According to vdW-DF-cx, W3MoS2Te6 (space group Pm) has a density of states N(E) averaged over approximately E_F ± 0.4 eV of 0.305 states/eV per atom. At the GGA-PBEsol level, MnFe2Pt4Ni5 (space group P4mm) (+3% uniaxial strain along [001], other dimensions held) (remark: doubtful) shows a strain energy E_s of 9.770 meV atom⁻¹. According to GGA-PBEsol, ordered Cd0.5Zn0.5O (space group #141) (keeping the MgZnO2 lattice) has an average nearest-neighbor distance of 2.000 Å and an average Cd-site bond length (6 nearest neighbors) of 2.181 Å. According to GGA-PBE, ordered Sn0.25Si0.25Ge0.5 (space group #156) has a lowest ω_opt(Γ) (< 0 if imaginary) of 41.44 cm⁻¹. At the LDA level, Mo1 S1 Se1 (space group #187) shows a calculated smallest direct gap of 0.894 eV. According to GGA-PBEsol, Al1 Ba1 F2 Ga1 O3 (space group #190) has an effective mass of electrons of 0.40 mₑ. At the PBE+U level, Ba1 Lu1 Mn4 O7 (space group #9) shows an enthalpy of formation of -2.53 eV per atom. At the GGA-PBE level, rocksalt CdTe (-0.5% equibiaxial strain in (001)) (remark: doubtful) shows a D(E_F) of 0.519 states/eV per atom.